First-principles data

With DFT-r2SCAN, we obtain for yttrium sesquicarbide (I-43d) an absorption cross section per particle volume (C_abs/V) for a small sphere immersed in water, 400 to 700 nm of 37 μm²/μm³ and an absorption cross section per particle volume (C_abs/V) for a small sphere immersed in water, 700 to 1350 nm of 4.9 μm²/μm³.
With DFT-r2SCAN, we obtain for RuRhCuGe (F-43m) a Ru 4d PDOS per atom integrated over occupied states of 7.6, a mean energy of the filled ruthenium 4d states measured from the Fermi level of -2.32 eV, a Rh 4d PDOS per atom integrated over occupied states of 8.4, a mean energy of the filled rhodium 4d states measured from the Fermi level of -2.73 eV, a Cu 3d PDOS per atom integrated over occupied states of 9.7 and a mean energy of the filled copper 3d states measured from the Fermi level of -2.81 eV.
Calculations on C19H13N3 (P-1) with DFT-HSE06 yield a theoretical smallest direct gap of 3.68 eV and a theoretical electronic band gap Eg with SOC included of 3.63 eV.
With r2SCAN+U, we obtain for MgMn4O8 (R-3m) a spin splitting between the valence band edges of 1.58 eV and a CBM offset between the two spin channels of 0.52 eV.
Calculations on RbHgSbSe3 (P21/c) with r2SCAN+rVV10 yield a rate of change of the band gap with pressure of -23.2 meV/GPa, a theoretical hydrostatic deformation potential of the gap (dE_g/dlnV) of 0.44 eV, a theoretical derivative of the smallest direct gap with respect to ln V of -0.29 eV and a bulk modulus −V(∂P/∂V) of 18.8 GPa.
With DFT-HSE06, we obtain for Ag2WO2F4 (Pbcn) a theoretical bandgap energy of 4.27 eV.
Calculations on Ba4RhPd (P2_1/c) with DFT-r2SCAN yield an average QTAIM atomic volume of Ba of 40.7 Å3, an average QTAIM atomic volume of Rh of 47.2 Å3 and an average QTAIM atomic volume of Pd of 47.4 Å3.
With DFT-HSE06, we obtain for SrSn2F6 (C2/c) a theoretical bandgap energy of 4.63 eV.